Computed values

Hf3C2 [No. 70], (001) facet by r²SCAN -> surface energy γ 2.77 J/m2
SnTa2O6 [No. 5], (10-1) facet by r²SCAN -> surface energy γ 0.47 J/m2
Na2CS3 [No. 15], (11-1) facet by r2SCAN+rVV10 -> surface energy γ 0.26 J/m2
Ta3GaGe5 [No. 5], (131) facet by r²SCAN -> surface energy γ 1.67 J/m2
Hf2NbRh2B3 [No. 63], (010) facet by PBEsol -> surface energy γ 1.82 J/m2
LiBaAgSnS4 [No. 82], (001) facet by r2SCAN+rVV10 -> surface energy γ 0.60 J/m2
FePd13 [C2/m], (100) surface by r²SCAN -> surface energy γ 1.56 J/m2
Ba4Sb2Te [No. 55], (120) facet by r2SCAN+rVV10 (remark: may be polar) -> surface energy γ 0.50 J/m2
SrPd2As2 [I4/mmm], (114) surface by r²SCAN -> surface energy γ 0.74 J/m2
Zr2SnN4 [No. 227], (110) facet by r2SCAN+rVV10 -> surface energy γ 1.98 J/m2
Ta2NbW2Re4 [No. 139], (219) facet by r²SCAN -> surface energy γ 3.40 J/m2
Mg3Se2S [No. 9], (33-1) facet by r²SCAN -> surface energy γ 0.58 J/m2
InAlO3 [Pna21], (021) surface by r²SCAN (remark: may be polar) -> surface energy γ 1.52 J/m2
PdPtCdPb [Cmcm], (010) surface by r²SCAN -> surface energy γ 0.62 J/m2
ZrTc [Pm-3m], (111) surface by r²SCAN -> surface energy γ 2.51 J/m2
Nb2GeN [Cmcm], (011) surface by r²SCAN -> surface energy γ 1.30 J/m2
NaCaSbO4 [No. 14], (10-2) facet by r²SCAN -> surface energy γ 0.99 J/m2
Sr12Ca4BiAs3Te10 [No. 6], (10-3) facet by r2SCAN+rVV10 -> surface energy γ 0.54 J/m2
Ti3Co4Ga [No. 166], (01-15) facet by r²SCAN -> surface energy γ 2.61 J/m2
K2ZnSiSe4 [No. 121], (301) facet by r²SCAN -> surface energy γ 0.34 J/m2
Cu3VSe4 [P-43m], (100) surface by r²SCAN (remark: may be polar) -> surface energy γ 0.62 J/m2
WPt3 [No. 139], (112) facet by r²SCAN -> surface energy γ 2.05 J/m2
AuBe5-type ZrCu5, (100) facet by r²SCAN -> surface energy γ 1.78 J/m2
FeCoNi2 [No. 123], (100) facet by r²SCAN -> surface energy γ 2.59 J/m2